Calculated properties

formula, system, theory, remark, result
As vacancy near the interface of pseudomorphic In0.5Ga0.5P on GaAs(001), "GaAs side of interface 1, depth 4.9 Å, 4 Ga first neighbours", HSE06 hybrid DFT, one site in one model; one charge is only metastable; this method missed its lab check, defect transition level (+3/+1) above EV of GaAs -0.09 eV; energy from the +3/+1 defect transition level up to the GaAs CBM 1.34 eV; defect transition level (+3/+1) above EV of In0.5Ga0.5P 0.27 eV; energy from the +3/+1 defect transition level up to the In0.5Ga0.5P CBM 1.49 eV; defect transition level (+2/+1) above EV of GaAs -0.25 eV; energy from the +2/+1 defect transition level up to the GaAs CBM 1.50 eV
near-interface arsenic vacancy in the HfO2/Ga-terminated GaAs(001) stack, "GaAs side of interface 1 (upper cation-terminated (001) face, against HfO2), 4.7 Å deep, coordinated by 4 Ga", HSE06 hybrid DFT, one site in one model; not converged with the cell's size; this method missed its lab check, defect transition level (+1/-1) above EV of GaAs 0.69 eV; energy from the +1/-1 defect transition level up to the GaAs CBM 0.56 eV; (+1/-1) charge transition level above the a-HfO2 VBM 2.85 eV; (+1/-1) charge transition level below the CBM of amorphous HfO2 2.70 eV
a Ga vacancy near the interface of Al2O3 on Ga-terminated GaAs(001), "0.8 Å into the GaAs from interface 1, the upper cation-terminated (001) face of GaAs against Al2O3, at a site bonded to 2 As + 2 O", HISS, one site in one model; a metastable level in HSE06; includes a wider rearrangement of the stack; not converged with the cell's size; the same calculation in HSE06 missed its lab check, defect transition level (+1/0) above EV of GaAs 0.49 eV